First-principles data

orthorhombic strontium stannate (Pnma) (ε = +2% along [010], all other strain components zero) was studied in revPBE+D3(BJ), where its hole mass (harmonic mean over directions) equals 2.256 m_e. Within MACE-MPA-0 (machine-learned potential), orthorhombic GaSc2N3 (Immm) (remark: without LO-TO splitting) is found to have a highest zone-center phonon frequency of 572 cm-1. Within GGA-PBEsol, wurtzite zinc sulfide (P6_3mc) is found to have a lowest optical phonon at the zone centre (negative if imaginary) of 69.09 cm⁻¹ and a mean electronic relative permittivity of 6.013. In experiments on ZnS (zincblende, F-43m), the electronic permittivity is 5. Within r2SCAN+rVV10, hexagonal Ni3Mn3SbP2 (P-6) is found to have a calculated band gap of 0.00 eV.